When H_i in IrO2 [P42/mnm, #136] (in equilibrium with H2 at 1 bar, compound phases excluded) is calculated with r²SCAN+rVV10 on rescaled r²SCAN geometries (remark: not checked against measurements), the base-10 logarithm of the solid solubility of hydrogen at 100 °C in atoms per matrix atom is -5.4, the base-10 logarithm of the solid solubility of hydrogen at 400 °C in atoms per matrix atom is -4.6 and the base-10 logarithm of the solid solubility of hydrogen at 800 °C in atoms per matrix atom is -4.2. When H_i in Pd [Fm-3m, #225] (in equilibrium with H2 at 1 bar, compound phases excluded) is calculated with RPBE on rescaled r²SCAN geometries (remark: run without spin, though r2SCAN would give the crystal moments), the base-10 logarithm of the solid solubility of hydrogen at 400 °C in atoms per matrix atom is -2.0 and the base-10 logarithm of the solid solubility of hydrogen at 800 °C in atoms per matrix atom is -2.0. When interstitial H in TiAl [P4/mmm] (under 1 bar of H2, if no compound forms) is calculated with r²SCAN+rVV10 on rescaled r²SCAN geometries (remark: not checked against measurements; run without spin, though r2SCAN would give the crystal moments), the base-10 logarithm of the solid solubility of hydrogen at 400 °C in atoms per matrix atom is -2.4 and the base-10 logarithm of the solid solubility of hydrogen at 800 °C in atoms per matrix atom is -2.8. We ran r²SCAN+rVV10 on rescaled r²SCAN geometries on H trapped at a vacancy in Rh [Fm-3m] (vacancies in equilibrium, under 1 bar of H2, if no compound forms) (remark: not checked against measurements) and found that its base-10 logarithm of the solid solubility of hydrogen at 100 °C in atoms per matrix atom is -25.6, its base-10 logarithm of the solid solubility of hydrogen at 400 °C in atoms per matrix atom is -15.3 and its base-10 logarithm of the solid solubility of hydrogen at 800 °C in atoms per matrix atom is -10.5. We ran PBEsol on rescaled r²SCAN geometries on H_i in Zr [P63/mmc, #194] (in equilibrium with H2 at 1 bar, compound phases excluded) (remark: beyond the dilute limit, so only a formal value) and found that its base-10 logarithm of the solid solubility of hydrogen at 100 °C in atoms per matrix atom is 4.7, its base-10 logarithm of the solid solubility of hydrogen at 400 °C in atoms per matrix atom is 1.2 and its base-10 logarithm of the solid solubility of hydrogen at 800 °C in atoms per matrix atom is -0.3. We ran r²SCAN on H_i in W [Pm-3n, #223] (in equilibrium with H2 at 1 bar, compound phases excluded) and found that its base-10 logarithm of the solid solubility of hydrogen at 100 °C in atoms per matrix atom is -11.0, its base-10 logarithm of the solid solubility of hydrogen at 400 °C in atoms per matrix atom is -7.5 and its base-10 logarithm of the solid solubility of hydrogen at 800 °C in atoms per matrix atom is -5.9. When H_i in Co [Fm-3m, #225] (ferromagnetic phase, H2 pressure of 1 bar, in the absence of compound formation) is calculated with r²SCAN on rescaled RPBE geometries (remark: this functional tends to overestimate metals' moments), the base-10 logarithm of the solid solubility of hydrogen at 100 °C in atoms per matrix atom is -8.3, the base-10 logarithm of the solid solubility of hydrogen at 400 °C in atoms per matrix atom is -6.1 and the base-10 logarithm of the solid solubility of hydrogen at 800 °C in atoms per matrix atom is -5.0.